Calculated properties

| crystal | symmetry | system | functional | remark | result |
|---|---|---|---|---|---|
| delta-Y2S3 | P2_1/m | - | r2SCAN | - | rms displacement along one axis at 298 K (Y) 0.088 Å; rms displacement along one axis at 298 K (S) 0.090 Å |
| Fe15Ir | Pm-3m | - | r2SCAN | - | rms displacement along one axis at 0 K (Fe) 0.039 Å; rms displacement along one axis at 0 K (Ir) 0.027 Å |
| monoclinic As2 Te5 | C2/m | absolute temperature 300 K | r2SCAN+rVV10 | metallic, and in good metals electrons carry most of the heat; the lattice part leaves out scattering by electrons, so may be too high | lattice thermal conductivity 1.4 W/(m K); isotopically pure lattice thermal conductivity 1.4 W/(m K); lattice thermal conductivity in 100 nm grains 1.2 W/(m K); lattice thermal diffusivity 1.1 mm²/s; isochoric heat capacity 1.30 MJ/(m³ K); heat capacity weighted anharmonic linewidth percent of frequency 2.4 |
| trigonal AgZnInF6 (silver zinc indium fluoride) | P-31c | hole transport | HSE06+SOC | The holes are so heavy that they may hop rather than move in bands, which the calculation assumes | Seebeck coefficient at 900 K (doping 1e+18 per cm³) 863 μV/K; Seebeck coefficient at 900 K (doping 1e+19 per cm³) 665 μV/K; Seebeck coefficient at 900 K (doping 1e+20 per cm³) 466 μV/K; Seebeck coefficient at 900 K (doping 1e+21 per cm³) 266 μV/K |
| tetragonal Ba2 Co1 O6 Sb1 | I4/mmm | absolute temperature 600 K | r2SCAN+U | - | frequency below which heat is carried (50%) 73 cm-1; frequency below which heat is carried (90%) 292 cm-1 |
| struvite-type RbMgAsO4·6H2O | - | - | r2SCAN+rVV10 | has imaginary modes | most imaginary phonon frequency -31 cm-1; highest phonon frequency 3559 cm-1; highest longitudinal phonon frequency at gamma 3559 cm-1 |
| rhombohedral K2SrNb6Cl18 (potassium strontium niobium chloride) | R-3 | absolute temperature 300 K | r2SCAN | - | lattice thermal conductivity within one 100 nm grain (a) 0.59 W/(m K); lattice thermal conductivity within one 100 nm grain (b) 0.59 W/(m K); lattice thermal conductivity within one 100 nm grain (c) 0.55 W/(m K) |
| rhombohedral Li8PbO6 (lithium lead oxide) | R-3 | hole transport | r2SCAN+SOC | - | Seebeck coefficient at 600 K (doping 1e+18 per cm³) 850 μV/K; Seebeck coefficient at 600 K (doping 1e+19 per cm³) 652 μV/K; Seebeck coefficient at 600 K (doping 1e+20 per cm³) 453 μV/K; Seebeck coefficient at 600 K (doping 1e+21 per cm³) 257 μV/K |